## Zr2YbF11 (No. 72)
DFT (r2SCAN) results
magnetisation: 0.058 T

## RhNi8La3 (No. 166)
DFT (r2SCAN) results
magnetisation: 0.11 T
spin polarisation at Fermi level: -43 %

## SnScCa (No. 62)
DFT (r2SCAN) results
magnetisation: 0.14 T
spin polarisation at Fermi level: 100 %

## RbPbNpCl6 (P-31c)
r²SCAN+rVV10 results
magnetisation: 0.15 T

## RuNiBaAs2 (No. 119)
DFT (r2SCAN) results
magnetisation: 0.051 T
spin polarisation at Fermi level: 30 %

## IrMgLi2O4 (No. 10)
DFT (r2SCAN) results
magnetisation: 0.16 T
spin polarisation at Fermi level: -95 %

## MoV4Zr (No. 216)
DFT (r2SCAN) results
magnetisation: 0.035 T
spin polarisation at Fermi level: -7 %

## NpLa3K4Se8 (No. 166)
r²SCAN+rVV10 results
magnetisation: 0.093 T